First-principles data

Task: estimate the DFT (r2SCAN) result for a Zn atom (bonded to 4 O at 1.94 to 2.01 Å) (the higher in coupling of 2 such) in amorphous Ga-Zn oxide (Ga:Zn = 1:5) (defect-free, quenched sample 5) (remark: such values missed their lab check; a learned potential made the glass).
Answer: quadrupole coupling C_Q of ⁶⁷Zn 16.4 MHz and field-gradient asymmetry η 0.73